Calculated properties

crystal, symmetry, system, functional, compression modulus [GPa]
Sn3Si4Ge7, R3m, R3m order with 29% unlike pairs, GFN1-xTB (tight binding), 66